Simulation summary

We ran optB88-vdW//r2SCAN+rVV10 on MoCl5 adsorbed on a full inhibitor layer of butanoic acid (bound by nPrCOOH + NH2* → C4H7O2* + NH3; 4.3 per nm²) on amorphous Si3N4 with 4.3 NH2 and 4.3 NH per nm² (1.16 nm² cell) (remark: not checked against measurements; its electronic state is in doubt; one patch of a glass that a learned potential made; the slab has a lower form) and found that its adsorption energy of the intact molecule, negative when bound is -0.84 eV.
We ran HSE06-D3(BJ)//r2SCAN+rVV10 on pentanenitrile adsorbed on methylated amorphous SiO2 (a model of SiOCH), with 2.8 Si-CH3 and 1.4 OH per nm² (1.45 nm² cell) (remark: not checked against measurements; one patch of a glass that a learned potential made; the slab may have a lower form) and found that its adsorption energy of the intact molecule, negative when bound is -1.00 eV.
We ran optB88-vdW//r2SCAN+rVV10 on (cyclopentadienyl)trimethoxohafnium adsorbed on a full inhibitor layer of butanethiol (bound by BuSH → C4H9S* + ½ H2; 5.7 per nm²) on bare Ru(0001) (1.57 nm² cell) (remark: not checked against measurements) and found that its adsorption energy of the intact molecule, negative when bound is -0.71 eV.
When tris(acetylacetonato)ruthenium adsorbed on amorphous Ta2O5 with 4.7 OH per nm² (1.27 nm² cell) is calculated with optB88-vdW//r2SCAN+rVV10 (remark: not checked against measurements; crowded by its periodic images; one patch of a glass that a learned potential made; the slab has a lower form), the adsorption energy of the intact molecule, negative when bound is -2.13 eV.
We ran optB88-vdW//r2SCAN+rVV10 on bis(tert-butylimido)bis(dimethylamido)molybdenum adsorbed on a full inhibitor layer of bis(dimethylamino)dimethylsilane (bound by SiMe2(NMe2)2 + H* → SiC4H12N* + C2H7N; 1.8 per nm²) on amorphous Al₂O₃ with 7.2×10¹⁴ OH/cm² (surface cell area 1.11 nm²) (remark: not checked against measurements; crowded by its periodic images; one patch of a glass that a learned potential made; the slab has a lower form) and found that its adsorption energy of the intact molecule, negative when bound is -0.97 eV.
When tricarbonyl(cycloheptatriene)molybdenum adsorbed on a full inhibitor layer of trimethoxy(propyl)silane (bound by Si(nPr)(OMe)3 → SiC5H13O2* + CH2O* + ½ H2; 2.0 per nm²), less one molecule per cell, on clean (110) surface of tungsten (surface cell area 1.48 nm²) is calculated with rev-vdW-DF2//r2SCAN+rVV10 (remark: not checked against measurements; the adsorbed molecule has taken so much charge that it has all but reacted; the reference layer relaxed to a lower form), the adsorption energy of the intact molecule, negative when bound is -4.95 eV.
When (dimethylamino)trimethylsilane adsorbed on amorphous TiO₂ with 4.1×10¹⁴ OH/cm² (surface cell area 1.46 nm²) is calculated with HSE06-D3(BJ)//r2SCAN+rVV10 (remark: not checked against measurements; one patch of a glass that a learned potential made), the adsorption energy of the intact molecule, negative when bound is -1.28 eV.
We ran optB88-vdW//r2SCAN+rVV10 on bis(ethylcyclopentadienyl)ruthenium adsorbed on a full inhibitor layer of N,N-dimethylaniline (bound by PhNMe2 → C8H10N* + ½ H2; 2.2 per nm²) on clean (100) surface of TiN (surface cell area 1.78 nm²) (remark: not checked against measurements; its electronic state is in doubt) and found that its adsorption energy of the intact molecule, negative when bound is -1.00 eV.
We ran rev-vdW-DF2//r2SCAN+rVV10 on MoOCl4 adsorbed on clean (111) surface of platinum (surface cell area 1.07 nm²) (remark: this method missed its lab check on desorption; its electronic state is in doubt) and found that its adsorption energy of the intact molecule, negative when bound is -1.79 eV.
When dichlorobis(cyclopentadienyl)hafnium adsorbed on clean (110) surface of molybdenum (surface cell area 1.12 nm²) is calculated with r2SCAN+rVV10, the adsorption energy of the intact molecule, negative when bound is -2.44 eV.
We ran ωB97M-V//r2SCAN+rVV10 on Mo(C6H6)2 adsorbed on amorphous HfO₂ with 6.7×10¹⁴ OH/cm² (surface cell area 1.19 nm²) (remark: not checked against measurements; a structure isn't fully relaxed; one patch of a glass that a learned potential made) and found that its adsorption energy of the intact molecule, negative when bound is -1.28 eV.
When benzoic acid adsorbed on clean (111) surface of copper (surface cell area 0.88 nm²) is calculated with r2SCAN+rVV10, the adsorption energy of the intact molecule, negative when bound is -1.00 eV.
We ran ωB97M-V//r2SCAN+rVV10 on H2 adsorbed on hydroxylated monoclinic ZrO2(-111), with 4.5 bridging OH per nm², carrying the product of O-H* + Ru(tmm)(CO)3 → O-Ru(CO)3(tmm·H)* (1.33 nm² cell) (remark: not checked against measurements) and found that its adsorption energy of the intact molecule, negative when bound is -0.16 eV.
We ran r2SCAN+rVV10 on (cyclopentadienyl)trimethoxohafnium adsorbed on Cu2O(100) with 5.6 bridging OH per nm² (a model of copper's native oxide) (1.43 nm² cell) (remark: not checked against measurements) and found that its adsorption energy of the intact molecule, negative when bound is -1.38 eV.